When neutral interstitial N in tetragonal Ag3Au (I4/mmm, tetragonal) (32 atoms/cell) is calculated with DFT (r2SCAN), the maximum host-atom displacement is 0.189 Å.
We ran DFT-PBEsol on the (100) surface of MoPt3 (I4/mmm) (3.9 Å film) and found that its surface energy σ is 2.56 J/m².
When tetragonal Au3PtZr2 (P4mm, tetragonal) is calculated with optB88-vdW, the density of states within about 0.4 eV of the Fermi energy is 0.429 states/eV per atom.
When the neutral Pd vacancy (11-fold site) in trigonal Pd6Sb2P (P31m, trigonal) (27 atoms/cell) is calculated with hybrid DFT (HSE06), the density of states within about 0.4 eV of the Fermi energy is 0.398 states/eV per atom.
When the (010) surface of orthorhombic Co2MoTi3Si3 (Amm2, orthorhombic) (16.1 Å thick layer) is calculated with DFT-PBEsol, the surface energy σ is 2.85 J/m².
We ran DFT-PBEsol on monoclinic TiLaO3 (C2/m, monoclinic) and found that its density of states within about 0.2 eV of the Fermi energy is 0.257 states/eV per atom.
We ran DFT (r2SCAN) on hexagonal Ni3Co3Mn (P6_3/m, hexagonal) and found that its net spin moment is 1.52 μB per atom.
We ran DFT-PBEsol on a (100)-oriented film of SnRu2Mg2 (≈10-Å-thick layer with the outermost Mg substituted by Zn, indices in the ordered crystal's lattice basis) and found that its calculated electronic band gap is 0.00 eV.
We ran MACE-MPA-0 (machine-learned potential) on the (11-20) surface of rhombohedral Ag3Pt (R-3m, rhombohedral) (7.0 Å thick layer) and found that its surface energy σ is 1.09 J/m².
We ran optB86b-vdW on the (0001) surface of PdAu12In6 (R-3) (8.0 Å film) and found that its work function Φ is 4.72 eV.
When substitutional Ti on the Al site (next to 6 Al and 8 Ru) in tetragonal Al3Ru2 (I4/mmm, tetragonal) (site fraction 1/15) is calculated with hybrid DFT (HSE06) (remark: doubtful: it includes the strain energy of another functional's geometry), the energy of substitution is -0.53 eV.
When Se substituting for O (3-fold site) in fergusonite LuNbO4 (C2/c) (1 in 16) is calculated with DFT (r2SCAN), the energy of substitution is 5.69 eV.